Gd2MoO2 in I4/mmm, -1% uniaxial strain along [001] by r2SCAN → DOS within ~0.2 eV of E_F 0.123 states/eV per atom, spin polarization around the Fermi energy -42.24 %, maximum spin magnetic moment on a single atom 6.783 μ_B
Mn2HgS2Te in I-4m2 by PBEsol+SOC (remark: not the ground state) → DOS within ~0.2 eV of E_F 0.373 states/eV per atom, maximum spin magnetic moment on a single atom 4.192 μ_B, maximum absolute local orbital moment 0.018 μ_B
TiNbSb in P4/nmm by MS0 → DOS within ~0.2 eV of E_F 0.536 states/eV per atom, total-energy difference E − E_I4mm 18.00 meV/atom
Ti5Au in P4/mmm by optB88-vdW → DOS within ~0.2 eV of E_F 1.231 states/eV per atom
Ti2MnPt2CuIn2 in P-4m2, with the lattice vectors of Ti2MnPt2CuAl2 by PBEsol → DOS within ~0.2 eV of E_F 0.549 states/eV per atom, Hill-averaged shear modulus G_H 54.39 GPa, E_VRH 153.3 GPa, second-order elastic constant C11 415.8 GPa, second-order elastic constant C12 152.3 GPa, second-order elastic constant C13 278.6 GPa
Ag5Cu2 in I4/mmm by LDA → DOS within ~0.2 eV of E_F 0.286 states/eV per atom
ZrFeCo4 in F-43m by LDA → DOS within ~0.2 eV of E_F 1.176 states/eV per atom, spin polarization around the Fermi energy -53.05 %, maximum spin magnetic moment on a single atom 2.715 μ_B, magnetocrystalline anisotropy K per atom (K > 0 for an easy axis) 0.000 meV/atom, magnetocrystalline anisotropy constant K (K > 0 for an easy axis) 0.000 MJ/m³, orbital magnetic moment of the most magnetic element 0.071 μ_B
InTi3Bi5 in P6/mmm by r2SCAN+rVV10 (remark: doubtful) → DOS within ~0.2 eV of E_F 0.666 states/eV per atom
AgCu4CoSn2 in Pmm2, ε_biax = +1% in the (010) plane by optPBE-vdW (remark: doubtful) → DOS within ~0.2 eV of E_F 0.589 states/eV per atom, spin polarization around the Fermi energy -36.16 %, maximum spin magnetic moment on a single atom 0.844 μ_B, strain energy per atom 1.362 meV/atom
MnCoPtAl in F-43m, ε_biax = +0.5% in the (110) plane by PBEsol → DOS within ~0.2 eV of E_F 0.234 states/eV per atom, average v_F 6.946 10⁵ m/s, spin polarization around the Fermi energy 84.85 %, maximum spin magnetic moment on a single atom 3.366 μ_B, magnetocrystalline anisotropy K per atom (K > 0 for an easy axis) -0.027 meV/atom, magnetocrystalline anisotropy constant K (K > 0 for an easy axis) -0.328 MJ/m³
MoCo3Pt2Ni2 in P-4m2, at 4 GPa by HSE06 → DOS within ~0.2 eV of E_F 0.481 states/eV per atom, spin polarization around the Fermi energy 20.54 %, maximum spin magnetic moment on a single atom 2.122 μ_B
Pd7In in I4/mmm, pressurized to 5 GPa by OFR2 → DOS within ~0.2 eV of E_F 1.204 states/eV per atom
Tl2Cu3Se4 in Fmmm by LDA → DOS within ~0.2 eV of E_F 0.595 states/eV per atom
W4IrPt3 in Fmm2, +0.8% uniaxial strain along [010] by BEEF-vdW → DOS within ~0.2 eV of E_F 0.583 states/eV per atom
Zr4Co4AlIn in C2/m by PBEsol → DOS within ~0.2 eV of E_F 0.953 states/eV per atom
Co3Pd2Ge3 in P3m1 by LDA → DOS within ~0.2 eV of E_F 0.835 states/eV per atom, spin polarization around the Fermi energy -17.55 %, maximum spin magnetic moment on a single atom 1.009 μ_B, magnetocrystalline anisotropy K per atom (K > 0 for an easy axis) -0.009 meV/atom, magnetocrystalline anisotropy constant K (K > 0 for an easy axis) -0.115 MJ/m³, orbital magnetic moment of the most magnetic element 0.048 μ_B